Simulation summary

- bare bixbyite Y2O3(111), reaction YCl3(N2H4)2* + 3 H* (on O) → Y vacancy holding 3 H + YCl3(N2H4)2(g) at a top Y atom (originally bonded to 5 O), 1.94 nm² cell: RPBE//r²SCAN+rVV10 (remark: not checked against measurements; a state may be metastable) ΔE_des of the etch product 3.35 eV
- CHOH* dissociation to HCO* and H* on C54-phase TiSi2(131) with mixed Si/Ti termination (indexed with a < b < c): optB88-vdW//rev-vdW-DF2 (remark: not checked against measurements) reaction energy E_rxn, non-interacting separate adsorbates -0.81 eV
- reaction MoH2(EtCp)2* → MoH2(cyclo[C(CH2CH2)CHCHCHCH])(EtCp)* + H* on Mo(110) precovered with 9.1 H per nm², periodic surface cell of 1.75 square nanometres: harmonic transition-state theory on rev-vdW-DF2 (remark: this method missed its lab check on clean surfaces' barriers; an adsorbate's ring lies on the surface, and has nearly left its metal; may be too fast, as any rise to the separated fragments isn't counted) 200 °C forward rate constant, log10(k/s⁻¹) 3.4, 300 °C forward rate constant, log10(k/s⁻¹) 4.9, 400 °C forward rate constant, log10(k/s⁻¹) 5.9
- Ge(100)(2×1) with two Br atoms per dimer (one on each Ge), etch step (*Ge)2GeBr2 + HCl(g) → (*Ge)GeBr2Cl + *GeH (HCl breaking the Ge-Ge back bond; once the site has reacted with 1 Br2), lateral cell size: 1.28 nm²: transition-state theory on RPBE//r²SCAN+rVV10 (remark: r2SCAN+rVV10 missed its lab check on barriers; includes the strain of a crowded layer; one ligand starts as a bridge to another atom; other bonds change too) log₁₀ of the barrier-crossing rate (s⁻¹ per free site) from the gas phase at 25 °C and 1 Torr -16.2, log₁₀ of the barrier-crossing rate (s⁻¹ per free site) from the gas phase at 250 °C and 1 Torr -7.9, log₁₀ of the barrier-crossing rate (s⁻¹ per free site) from the gas phase at 600 °C and 1 Torr -3.4
- GaAlAs2:Be (P-4m2, [Be] = 3.4×10²⁰ cm⁻³, 3.12% of Ga sites), ordered alloy, neutral dopants in a periodic supercell, undoped r2SCAN lattice parameters, without SOC: LAK on r²SCAN geometries (remark: not checked against measurements) energy of the Γ valley above the CBM (undoped) 0.144 eV, Γ-valley energy relative to the conduction band edge (doped minus undoped) -0.005 eV, Ec(0.94 of Γ→M) − E_CBM in the undoped host 0.248 eV, Δ(E_valley − E_CBM) on doping for the conduction valley at fraction 0.94 from Γ toward M -0.005 eV
- vacant Si site holding 2 added H near the interface between amorphous SiO2 and the amorphous InGaZnO4 beneath it, a-SiO2 side of interface 1, d = 1.8 Å: TASK (remark: one site in one model; shallow levels aren't counted; includes a wider rearrangement of the stack) most stable defect charge state with the Fermi energy at the amorphous InGaZnO4 valence-band edge 2 e, q(EF = E_CBM), a-InGaZnO4 -2 e
- h-BN [P63/mmc], Al on B's site next to N on B's site, at the measured lattice, charge +2, atom: Al with 4 N at 1.74 to 1.99 Å, part of the defect: r²SCAN ground-state partial charge on aluminum from Bader analysis 2.41 e
- divanadium nitride (V2N) [P-31m, no. 162], boron interstitial (B_i), stablest configuration, B reservoir: α-rhombohedral B: r²SCAN+rVV10 on rescaled r²SCAN geometries (remark: not checked against measurements; the lowest interstitial has a host atom off its site, which may take a high barrier to reach; in the undisturbed crystal it would dissolve less, bind to vacancies more strongly and perhaps move faster) heat of solution without zero-point correction 0.62 eV
- the reaction SiH2I2* → SiH2I* + I* on Ni/Si-terminated NiSi(111) precovered with 1.9 dmap per nm², 1.54 nm² cell, dmap: 1-dimethylamino-2-propoxide: RPBE//rev-vdW-DF2 (remark: the layer has a lower arrangement that the search missed) reverse barrier referenced to the products adsorbed separately 2.66 eV, transition-state energy referenced to the vapour-phase reactant 0.45 eV
- the aqueous cleavage of the Sc-O bond of Sc(OH)F(H2O)-OSc(OH)2(H2O) (a cluster model of Sc2O3) by HF2⁻, 3 further explicit waters, etchant at 1 mol/L, an alternative to the lowest path found, a path on which the metal first binds the new group: ωB97M-V/SMD//B3LYP-D4 (remark: this method missed its lab check; the metal has fewer neighbors than in many solids, so may react far more easily than its film; the metal may hold too few waters; ωB97M-V's barriers on metals are below measured ones; forms with a further bridge, which can be much lower, were left out) overall free-energy barrier ΔG‡ (25 °C, largest climb from the reactants or any earlier minimum) 53.5 kJ/mol
- aqueous conversion of [Cu(C4H4O5)(H2O)3]⁻ (roughly seesaw, singlet, ligand bound by 1 carboxyl O, protonated at alcohol O) to [Cu(C4H4O5)(H2O)2]⁻ (T-shaped, singlet, ligand bound by 1 carboxyl O, protonated at alcohol O), balanced by liquid water; ligand, in any protonation state: L-malate: r²SCAN-D4/SMD//B3LYP-D4 with no outer waters (remark: not checked against measurements) standard Gibbs energy change at 25 °C 8.5 kJ/mol
- gas-phase reaction MoOCl4 + SiH3OSiOSiH3 → MoO(SiCl(OSiH3)2)Cl3, second reactant: a molecular model of a twofold Si, which is a silylene; surface modeled: silica: r²SCAN-D4//ωB97X-D3(BJ) (remark: not checked against measurements) enthalpy barrier at 298 K with respect to the free reactants on the singlet potential energy surface -60.1 kJ/mol